Compound	Symmetry	Case	Theory	Remark	Result
perovskite CaTiO3 with 6 Ti replaced by Hf in a supercell of 8 formula units	-	one quasi-random cell, stress-free, space group P1, pseudocubic axes a ≤ b ≤ c	r²SCAN+rVV10	not checked against measurements; includes local shifts around the defects	average polar displacement of Ti along a 0.013 Å; mean Ti polar displacement ⟨u_b⟩ 0.002 Å; mean polar off-centring of titanium along the c axis 0.129 Å
O_i in a-In-Ga-Zn-O (In:Ga:Zn = 2:1:3)	-	at a site where it rests at charge 0 as a peroxide ion, with O bonded to Zn at 2.01 Å, Zn at 2.01 Å, Zn at 2.05 Å, and O bonded to Zn at 1.92 Å, In at 2.20 Å	HSE06 (relaxed in HSE06)	a learned potential made the glass; not checked against measurements, and a related check on crystals missed; the RPA puts such levels lower in energy; one site in one model	E_c − ε(0/-2) 0.90 eV
α-quartz silica	P3221	pair made of an arsenic-on-silicon substitution and a boron-on-silicon substitution (As_Si–B_Si), charge 0, atom: As with 4 O at 1.64 to 1.71 Å, part of the defect	r²SCAN ΔSCF	such values missed their lab check	As 3d core-level binding energy shift relative to substitutional As on the Si site in charge state +1 -1.54 eV; As 3d initial-state CLS vs. As_Si (q = +1) -1.52 eV; core-hole screening contribution to the As 3d binding-energy shift with respect to substitutional As_Si with charge +1 -0.02 eV
amorphous InGaZnO4	-	Ga atom (bonded to 5 O; 2.67 Å from the defect) at interstitial H (charge -1; as a hydroxyl; nearest metals Ga at 2.5 Å, Ga at 2.7 Å, In at 2.7 Å, Zn at 2.7 Å and Ga at 2.8 Å)	HSE06 on r²SCAN geometries	such values missed their lab check; a learned potential made the glass; it may ionize in a larger cell; metals trap two of the electrons, and in HSE06 such forms are almost never as stable as charge +1; includes a lasting rearrangement of the glass	⁷¹Ga QCC (C_Q) 12.1 MHz
2×1-reconstructed Si(001) with all other surface sites terminated by H	-	reaction SnCl2(g) → SnCl2* (addition to dangling bonds; the Sn atom bridges the two sites) at the two atoms of one dimer (bare Ge and bare Ge), 2.36 nm² cell	r²SCAN+rVV10	-	length of the new Sn-Ge bond in the product (shorter of two) 2.63 Å; length of the new Sn-Ge bond in the product (longer of two) 2.64 Å
disordered RuO2 layer on Ru(0001), with 3.8 OH per nm² (a model of ruthenium's native oxide)	-	reaction [C4H12NSi]* + Ru(tmm)(CO)3 → [C4H12NSi]Ru(tmm)(CO)2* + CO (Ru(tmm)(CO)3 = tricarbonyl(trimethylenemethane)ruthenium) at a full inhibitor layer of bis(dimethylamino)dimethylsilane (bound by SiMe2(NMe2)2 + H* → SiC4H12N* + C2H7N; 1.9 per nm²), less one molecule per cell,, 1.57 nm² cell	r²SCAN+rVV10	an unconfirmed saddle; one patch of a glass that a learned potential made	partial charge of the reacting N atom at the transition state from Bader analysis -1.52 e; partial charge of the reacting Ru atom at the transition state from Bader analysis 0.82 e; partial charge of the reacting C atom at the transition state from Bader analysis 1.17 e
aluminum–cerium co-doped tetragonal ZrO2 (P42/nmc), on 6.25% and 3.12% of cation sites respectively, with 1.56% of O sites vacant as compensation	-	stress-free, one quasi-random Zr29Al2CeO63 cell	DFT (r2SCAN)	not checked against measurements	theoretical bandgap (counting any defect levels) 2.40 eV
monoclinic hafnium oxide	-	pair made of an aluminum-on-hafnium substitution and a fluorine-on-oxygen substitution (Al_Hf–F_O), charge 0, on the O site with 3 Hf at 2.04 to 2.14 Å	DFT (r2SCAN)	such values missed their lab check	initial-state shift in O 1s core-electron binding energy (ΔCEBE) from its perfect-crystal value, for a single atom 3.2 Å from the defect center 0.08 eV; initial-state shift in O 1s core-electron binding energy (ΔCEBE) from its perfect-crystal value, for a single atom 3.3 Å from the defect center -0.01 eV; initial-state shift in O 1s core-electron binding energy (ΔCEBE) from its perfect-crystal value, for a single atom 3.6 Å from the defect center -0.05 eV; O 1s core-electron binding energy shift ΔCEBE referenced to defect-free bulk (initial-state model, mean of 3 atoms at a distance of 3.7 Å from the defect centre) 0.06 eV; initial-state shift in O 1s core-electron binding energy (ΔCEBE) from its perfect-crystal value, for a single atom 5.1 Å from the defect center 0.15 eV; initial-state shift in O 1s core-electron binding energy (ΔCEBE) from its perfect-crystal value, for a single atom 5.3 Å from the defect center -0.17 eV
K adatom on a freestanding 2H-WSe2 monolayer	-	-	r²SCAN+rVV10	-	thermodynamically stable charge state with the Fermi level at mid-gap 1 e
RuO4 precursor or reactant on a fluorinated α-Al2O3(0001) surface with 15.3 bridging fluorine atoms per nm²	-	coverage 0.73 per nm², intact	rev-vdW-DF2//r²SCAN+rVV10	not checked against measurements	adsorption energy E_ads (negative = exothermic) -0.23 eV
iridium	-	interstitial carbon diffusion, path: the lowest for long-range travel	DFT (r2SCAN)	the same calculation in PBEsol missed its lab check	migration volume ΔV_m = ∂E_m/∂P 2.7 Å³; biaxial strain sensitivity of the activation energy for migration, (111) plane, tension positive, signed minimum over orientations -298 meV/%; biaxial strain sensitivity of the activation energy for migration, (111) plane, tension positive, signed maximum over orientations -27 meV/%; strain sensitivity of the diffusion (migration) barrier, ∂E_m/∂ε, uniaxial stress along [100], tension positive -28 meV/%
bare (110)-oriented tungsten surface	-	F atom (bonded to 3 W of the surface) of reacted MoF6 (split into F4Mo (on W) and 2 × F (on W)), coverage 0.88 per nm²	r²SCAN on r²SCAN+rVV10 geometries	other products may be lower	Q_Bader of F (ground state) -0.75 e; final-state partial charge on F from Bader analysis, including the charge of the core hole -0.09 e; ΔN_Bader of the adsorbate (core-hole state minus ground state, overestimates charge transfer) 0.39
Y-doped wurtzite Al0.83Sc0.17N with Y on 2.08% of cation sites	-	stress-free, one quasi-random Al39Sc8YN48 cell, single domain	hybrid DFT (HSE06)	not checked against measurements	second-order elastic constant C11 343 GPa; second-order elastic constant C12 144 GPa; second-order elastic constant C13 126 GPa; second-order elastic constant C33 277 GPa; second-order elastic constant C44 106 GPa
reaction of adsorbed cyclo[CCCH2CH2CHCHCH2CH2] with adsorbed O to adsorbed cyclo[CCCH2CH2CHCHCH2CH] and OH on Ru(0001)	-	-	rev-vdW-DF2	-	breaking C-H bond distance at the TS 1.41 Å; H-O bond length in the transition state (forming bond) 1.36 Å; imaginary frequency of the transition state (magnitude, rigid slab) 1533 cm-1; net Bader charge on the adsorbate in the activated complex -1.59 e; zero-point vibrational energy correction to the forward reaction barrier -0.18 eV
gaseous TiClI	-	name: chloroiodotitanium	ωB97X-D3(BJ)	-	energy of zero-point vibrations 0.044 eV
antiparallel bilayer SnSe2 with AbC AcB stacking	-	sites lettered from the bottom, anions in capitals, doped by two symmetric gates, carriers at 300 K, atoms held fixed	r²SCAN+rVV10	not checked against measurements	share of the doped holes in layer 1 from the bottom at p_2D = 3×10¹³ cm⁻² 0.53; share of the doped holes in layer 2 from the bottom at p_2D = 3×10¹³ cm⁻² 0.47; share of the doped holes in layer 1 from the bottom at p_2D = 1×10¹³ cm⁻² 0.55; share of the doped holes in layer 2 from the bottom at p_2D = 1×10¹³ cm⁻² 0.45; share of the doped holes in layer 1 from the bottom at p_2D = 0.3×10¹³ cm⁻² 0.58; share of the doped holes in layer 2 from the bottom at p_2D = 0.3×10¹³ cm⁻² 0.42
silicon	-	zirconium interstitial (Zr_i), net spin 3 μB at charge +1 and 2 μB at charge 0	HISS	the spin is unsure; such values missed their lab check	vertical transition energy for radiative electron capture, initial charge state +1 0.21 eV; vertical photoionisation energy for electron release from charge state 0 0.34 eV; vertical optical emission energy, defect to valence band, charge 0 before capture 1.08 eV; E_abs for hole photoemission to the valence band from q = +1 (vertical) 1.20 eV
gallium arsenide	-	pair made of a silicon-on-gallium substitution and a vacancy on the arsenic sublattice (Si_Ga–V_As), net spin 0 μB at charge 0 and 1 μB at charge -1	DFT (r2SCAN)	the same atoms are lower as another defect; one vibration describes it poorly; such values missed their lab check	Huang–Rhys factor for lattice relaxation after the charge-state change -1 → 0, evaluated in charge state 0 27; effective phonon frequency ħΩ for charge state 0 in the 0/-1 configuration coordinate diagram 11 meV; Huang–Rhys factor for lattice relaxation after the charge-state change 0 → -1, evaluated in charge state -1 41; effective phonon frequency ħΩ for charge state -1 in the 0/-1 configuration coordinate diagram 11 meV; emission FWHM at 0 K for hole capture in charge state -1 0.10 eV
diamond-cubic Ge	Fd-3m	vacancy of Ge next to interstitial H, at the measured lattice, charge -3, atom: Ge with 4 Ge at 2.49 to 3.18 Å, 2.0 Å from the defect	PBEsol ΔSCF on r²SCAN geometries	such values missed their lab check; one k-point can split like atoms by about 0.3 eV	Ge 2p BE shift vs. pristine crystal -1.12 eV
zinc-blende ZnSe	F-43m	Au on Zn's site	DD-RSH-CAM	a charge may not be stable; this method missed its lab check on levels	zero-phonon line for electron capture in charge state 0 2.06 eV; reorganisation energy λ for electron capture by a centre of charge 0 0.24 eV; mean phonon energy E_ph for capture of an electron by the 0 charge state 25 meV; Huang–Rhys factor S (lower bound, electron capture, q = 0) 9.6; classical nonradiative multiphonon (NMP) barrier for electron capture in charge state 0 3.51 eV; photoluminescence peak energy for radiative recombination of a conduction-band electron with the defect in charge state 0 1.83 eV
gas-phase ion-pair formation e⁻ + SnCl2(NHMe2) → SnCl(NHMe2)⁺ + Cl⁻ + e⁻	-	-	ωB97M-V//ωB97X-D3(BJ)	not checked against measurements	reaction threshold energy from thermochemistry at 0 K 6.59 eV
CHC(O)O adsorbed on the Cu (111) facet	-	-	RPBE//rev-vdW-DF2	the same calculation in rev-vdW-DF2 missed its lab check	formation energy relative to CH4(g), H2O(g) and H2(g) 5.38 eV
NbI4 on Si-terminated NbSi2(10-12)	-	-	RPBE//rev-vdW-DF2	the same calculation in rev-vdW-DF2 missed its lab check on binding energies; the surface itself rearranges	G_ads (harmonic), 10 Pa, 200 °C -0.60 eV; G_ads (harmonic), 10 Pa, 300 °C -0.30 eV; G_ads (harmonic), 10 Pa, 400 °C -0.01 eV
cubic lithium aluminide	Fd-3m	native aluminum interstitial (Al_i)	RPBE	not checked against measurements; its lowest form is Al on Li's site plus Li interstitial	association energy (Al on Li's site and Li interstitial, positive means attraction) 0.12 eV